Calculated properties

At the r²SCAN on r²SCAN+rVV10 geometries level, a surface Al atom (bonded to 3 N, and to F of the adsorbate; level with the adsorbate-free surface's top heavy atom; Al-N 1.81 to 1.90 Å, Al-adsorbate F 1.82 Å; one of 2 alike) beside intact adsorbed WF6 on clean AlN(10-10) slab (adsorbed at a surface density of 1.08 × 10¹⁴ per cm²) (remark: partly dissociated, with a bond stretched by over 18%; at best metastable, as a reacted form is lower) shows a Q_Bader of Al (ground state) of 2.42 e, a Bader charge on Al in the core-hole state, including the charge of the hole of 2.73 e and an initial-state ΔBE(Al 2p3/2) range across like atoms (max − min) of 0.22 eV.
According to r²SCAN, Mg incorporated on the Al sublattice next to an O-site vacancy in alpha-Al2O3 [#167] (charge -1, atom: Al with 5 O at 1.88 to 2.08 Å, 1.7 Å from the defect) (remark: the vacancy's electrons may be shared out unevenly) has a QTAIM atomic charge of Al in the ground state of 1.26 e and a change in Al Bader charge relative to the perfect crystal of -1.25 e.
At the rev-vdW-DF2 level, one Al atom on free-standing monolayer 1H-NbS2 with one S vacancy in the upper face (where it lands from below) shows a Bader partial charge of aluminum of 1.24 e, a m_Hirshfeld(Al) of 0.00 μ_B, a total spin magnetic moment of 0 μ_B, a minimum Al–S distance of 2.44 Å and a minimum Al–Nb distance of 3.12 Å.
According to r²SCAN, an interstitial Al atom in C1 W2 [#162] has a partial charge on aluminum from Bader analysis of 1.80 e, a μ(Al) of 0.0 μ_B, an Ω_rel of 12.5 Å³, a minimum Al-C distance of 2.16 Å and a minimum Al-W distance of 2.45 Å.
According to r²SCAN on r²SCAN+rVV10 geometries, a surface Al atom (bonded to 6 Al, and to Cl of the adsorbate; 0.3 Å above the adsorbate-free surface's top heavy atom) beside intact adsorbed HfCl4 on pristine Al(111) (adsorbed at a surface density of 0.91 × 10¹⁴ per cm²) has a Q_Bader of Al (ground state) of 0.59 e and a Bader charge on Al in the core-hole state, including the charge of the hole of -0.62 e.
According to r²SCAN on r²SCAN+rVV10 geometries, a surface Al atom (bonded to 6 Ni and 3 Al, and to O of the adsorbate; 0.2 Å above the adsorbate-free surface's top heavy atom) beside intact adsorbed MoOCl4 on clean NiAl(110) slab (adsorbed at a surface density of 1.08 × 10¹⁴ per cm²) (remark: may be in another magnetic state; at best metastable, as a reacted form is lower) has a Q_Bader of Al (ground state) of 1.85 e and a Bader charge on Al in the core-hole state, including the charge of the hole of 0.57 e.
At the r²SCAN on r²SCAN+rVV10 geometries level, an Al atom (bonded to 3 Cl, and to O of the surface) of intact adsorbed AlCl3 on α-cristobalite SiO2(101) with 2.4 OSiMe3 and 2.4 OH per nm² (coverage 0.61 per nm²) (remark: one of several forms of this termination) shows a Q_Bader of Al (ground state) of 2.40 e, a Bader charge on Al in the core-hole state, including the charge of the hole of 2.64 e and an adsorbate Bader electron gain in the core-hole state (overstates charge transfer) of 0.17.
At the r²SCAN on r²SCAN+rVV10 geometries level, a surface Al atom (bonded to 6 Ru and 3 Al, and to S of the adsorbate; level with the adsorbate-free surface's top heavy atom) beside reacted H2S (split into S (on Al and Ru) and 2 × H (on Ru)) on clean RuAl(110) slab (adsorbed at a surface density of 1.00 × 10¹⁴ per cm²) (remark: other products may be lower) shows a Q_Bader of Al (ground state) of 1.92 e and a Bader charge on Al in the core-hole state, including the charge of the hole of 0.64 e.
According to r²SCAN on r²SCAN+rVV10 geometries, an Al atom (bonded to H and 2 C, and to 3 Rh of the surface) of intact adsorbed AlHMe2 on pristine Rh(111) (adsorbed at a surface density of 1.01 × 10¹⁴ per cm²) (remark: at best metastable, as a reacted form is lower) has a Q_Bader of Al (ground state) of 2.15 e, a Bader charge on Al in the core-hole state, including the charge of the hole of 1.55 e and an adsorbate Bader electron gain in the core-hole state (overstates charge transfer) of 1.32.
According to r²SCAN, Al diffusion by exchange with a vacancy in N1 Ta1 [#187] (substituting for Ta, as a complex with a vacant Ta site) (remark: a structure wasn't relaxed in its final electronic state) has a Q_Bader(Al), lowest-energy state of 2.37 e, a μ(Al) in the lowest-energy state of 0.01 μ_B, a ground-state relaxation volume of -2.9 Å³ and a d_min(Al-N) in the lowest-energy configuration of 1.85 Å.
At the r²SCAN level, an extra Al atom in amorphous Al2SiO5 (charge 0, mean over cells' lowest sites) (remark: a learned potential made the glass) shows a Bader partial charge of aluminum of 2.05 e and a total spin magnetic moment of 1 μ_B.